La2Cu2AlInGa4 (Pmm2), -1.5% biaxial strain in the (100) plane by r²SCAN+D4 => density of electronic states g(E) within roughly 0.2 eV on either side of the Fermi level 0.268 states/eV per atom
Lu5BiSe4 (Immm) by DFT-PBEsol => formation energy per atom -1.4 eV per atom
WCoCu4 (F-43m) by MACE-MPA-0 (machine-learned potential) => G_VRH 73.77 GPa, modulus of elasticity (Hill average) 197.5 GPa, second-order elastic constant C11 330.8 GPa, second-order elastic constant C12 140.2 GPa, second-order elastic constant C44 62.10 GPa, Poisson's ratio from the Hill-averaged bulk and shear moduli 0.338
Ca2ZrS2Se2 (I4/mmm) by SCAN => calculated E_gap 0.2 eV
RbScTe2 (R-3m) by DFT-PBEsol => electron effective mass m* 0.58 m_0
Sr4Zr3O10 (I4/mmm) by TM (remark: doubtful: it includes the strain energy of another functional's geometry) => formation energy per atom -3.3 eV per atom
C2H5N7O4 (P21/c), at 1 GPa by DD-PBE0 => calculated E_gap 4.6 eV
TiAl7 (Fm-3m), -1% biaxial strain in the (001) plane by DFT-PBEsol => density of electronic states g(E) within roughly 0.2 eV on either side of the Fermi level 0.644 states/eV per atom, E(ε) − E(0) 1.380 meV atom⁻¹, average in-plane normal stress (+ tensile, − compressive) -1.358 GPa
Ag5SbO4S (P4/nmm) by DFT (r2SCAN) => mass density 6.734 g/cc, nearest-neighbor distance averaged over all atoms 2.159 Å, a 7.212 Å, cell parameter along the c axis 7.180 Å, avg. NN distance at the S site (4 neighbors) 2.447 Å
Mo2ZnC (R-3m) by TM => formation energy per atom 0.0 eV per atom
SrTiV2O8 (P-3m1), +3.6% biaxial strain in the (11-20) plane by PET-OMat-S (machine-learned potential) => E(ε) − E(0) 13.28 meV atom⁻¹, average in-plane normal stress (+ tensile, − compressive) 3.770 GPa
FeIn4 (Im-3m) by DFT-PBEsol => spin polarisation in the vicinity of the Fermi level 46.94 %, maximum spin magnetic moment on a single atom 1.786 μB
Co4PdFe (Pmm2) by DFT-PBEsol => mass density 9.702 g/cc, nearest-neighbor distance averaged over all atoms 2.424 Å, a 2.552 Å, lattice parameter b 3.470 Å, cell parameter along the c axis 7.693 Å, avg. NN distance at the Pd site (12 neighbors) 2.595 Å
LuAgMo2O8 (P-3m1) by r²SCAN+SOC => atomic volume 16 Å^3/atom
CsBrCl2 (cesium bromodichloride) (P63/mmc), +2% biaxial strain in the (0001) plane by hybrid DFT (HSE06) => atomic volume 53 Å^3/atom
ordered IrRh2Al1.5Ga1.5 (Pmmm) by AM05 (remark: doubtful: it includes the strain energy of another functional's geometry) => formation energy per atom -0.8 eV per atom